First-principles data

Calculations on Li<sub>2</sub>MnCl<sub>4</sub> (Fd-3m) with r2SCAN+U, Reuss's bound at 300 K yield a Reuss bulk modulus at 300 K by r2SCAN+U of 29 GPa.